Simulation summary

r²SCAN + SOC gives Al1 Ge2 Na1 O6 (C2/c, monoclinic) an energy separation of the spin-split valence bands of 0.00 meV, an α (VB spin splitting) of 0.00 eV Å, a spin-splitting energy ΔE (CB) of 0.00 meV and a spin-splitting coefficient α_CB of 0.00 eV Å.

r2SCAN gives Ga2 La8 Pt1 (C2/m, monoclinic) a stiffness coefficient c11 of 48.0 GPa, a stiffness coefficient c12 of 33.8 GPa, a stiffness coefficient c13 of 26.9 GPa, a stiffness coefficient c22 of 69.2 GPa, a stiffness coefficient c23 of 40.5 GPa and a stiffness coefficient c33 of 58.2 GPa.

r2SCAN gives Nb2 Pd1 V1 (P4/mmm, tetragonal) a ħω_p of 5.21 eV, an RMS Fermi velocity of 3.94 ×10⁵ m/s, a ρ_0λ product of 7.80 ×10⁻¹⁶ Ω m², a minimum plasma energy ħω_p of 5.11 eV, a maximum plasma energy ħω_p of 5.25 eV and a product of resistivity and electron mean free path along the most favourable axis of 7.50 ×10⁻¹⁶ Ω m².

r²SCAN+rVV10 shifted to the HSE06 gap gives Ca2 K2 P1 Sb1 (P4mm, tetragonal) a n(E ⊥ c) at 589 nm of 2.78 and a RI at 589 nm (along c) of 2.80.